DFT results

r2SCAN+SOC gives AsHf6Sb2 (P-62m, No. 189) a volume of 21 Å³ per atom. r2SCAN gives Bi2SbS2 (C2/m) a mean distance from the Sb site to its first shell of neighbours of 2.812 Å. r2SCAN gives Al3As3InP (Pmm2, No. 25) a volume of 23 Å³ per atom. HSEsol predicts that Sc3Ni2Cd (P4/mmm) has a lowest optical phonon at the zone centre (negative if imaginary) of 81.44 cm⁻¹.